Relaxed structures from a DFT study of a free-standing 0.89 nm thick (0001) film of Re (P63/mmc); 4 atomic layers

They can include metastable forms, forms that only their symmetry keeps from distorting, and reference structures, such as a clean host or a free molecule. Many lattices were held, and may come from another functional.

A film (4 Re atoms), relaxed in PBEsol:
4
Lattice="2.7583 0 0 1.3791 2.3887 0 0 0 21.7" pbc="T T F"
Re 2.758 1.592 7.615
Re 1.379 0.796 9.691
Re 2.758 1.592 12.009
Re 1.379 0.796 14.085

A film (4 Re atoms), relaxed in r2SCAN:
4
Lattice="2.7583 0 0 1.3791 2.3887 0 0 0 21.7" pbc="T T F"
Re 2.758 1.592 7.599
Re 1.379 0.796 9.68
Re 2.758 1.592 12.02
Re 1.379 0.796 14.101
